Calculated properties

r2SCAN meta-GGA predicts that Hf diffusing by the vacancy mechanism in IrAl (Pm$\bar{3}$m) (initial configuration Hf on Ir site plus V(Ir), ground-state pair has Hf shifted to the Al site) (remark: not checked against measurements; the ideal crystal is unstable in this method; an upper bound; activation energies built on it missed their lab check) has an activation energy for migration in three dimensions of 4.47 eV and an energy of the highest solute–vacancy exchange transition state above the lowest-energy solute–vacancy pair of 2.07 eV. r2SCAN meta-GGA predicts that diffusion of the pair of substitutional Mg and a vacancy on Al sites along the Σ3 (112)[1-10] symmetric tilt grain boundary in L12 Al3Sc (remark: not checked against measurements) has a [1$\bar{1}$0] migration barrier of 1.40 eV, a [11$\bar{1}$] migration barrier of 1.40 eV, a lowest activation energy for migration along the boundary minus that in the bulk of 0.31 eV and a migration barrier in the easiest direction minus the bulk's, plus the segregation energy of -0.29 eV.